FeGa3 (001) surface (P42/mnm, No. 136), 16.4 Å slab; GGA-PBE (remark: doubtful); γ_surf 1.8 J m⁻²
InGa2P3 (I-4m2), Pb substituting for In, 1 in 5; GGA-PBEsol (remark: doubtful: the moment doesn't fit the electron count, so bands are partly filled on this k-mesh); M_tot per cell 0.630 μ_B; largest atomic spin magnetic moment 0.060 μ_B
NiPd (10-10) surface (R-3m, No. 166), 6.1 Å slab; DFT-LDA; magnetization M 0.5 μB per atom
O5Ta2 (010) surface (Pmmn, No. 59), 13.1 Å slab; revPBE; IP 5.3 eV
Mg2Y4GeSb3 (Amm2); r2SCAN+rVV10; D(E) averaged from about 0.4 eV below to about 0.4 eV above EF 0.324 states/eV per atom
As2Nb3P2Ta (Pmm2, No. 25), S_{P} (next to 6 Nb), 25% S doping; r²SCAN; a 3.366 Å; unit-cell edge length b 3.413 Å; c-axis lattice parameter 11.60 Å; average of the 6 shortest interatomic distances from the doping site 2.550 Å; change in average atomic volume -0.277 %
Zr2N (P42/mnm), (001) surface, 4.9 Å film; DFT-LDA; E_vac − EF 3.6 eV
Ag3AsS4 (Pmn21, No. 31); MACE-MPA-0 (machine-learned potential); ΔEf -0.1 eV atom⁻¹
ordered Pt2Si0.25Ge0.75 (I4/mmm, No. 139); PET-OMat-S (machine-learned potential); ΔEf -0.5 eV atom⁻¹
ordered W0.5Mo0.5Si2 (010) surface (Cmmm, No. 65), 15.7 Å slab; optB88-vdW; E_vac − EF 4.5 eV
CrGeTe3, 2D slab; revTPSS; magnetization M 0.6 μB per atom
SnGeO4 (P21/c), (001) surface, 5.1 Å film; HSE06@PBE; theoretical band gap Eg 2.6 eV